Calculated properties

HSE gives interstitial H in amorphous In-Sn-O with an In/Sn atomic ratio of 9/1 (realization no. 1 of the 153-atom cell, electron chemical potential at the CBM, atomic reference ½H₂) (remark: a learned potential made the glass; not checked against measurements; includes a lasting rearrangement of the glass) a formation energy at the most stable site (charge -1, as a hydroxyl beside two trapped electrons) of 0.68 eV.
r²SCAN predicts that interstitial H in amorphous Sn-Zn-O with an Sn/Zn atomic ratio of 1/2 (realization no. 3 of the 154-atom cell, electron chemical potential at the CBM, atomic reference ½H₂) (remark: a learned potential made the glass; not checked against measurements) has a formation energy at the most stable site (charge +1) of -1.12 eV and a formation energy at the most stable site (charge -1, counting only the hydride at -1) of 0.75 eV.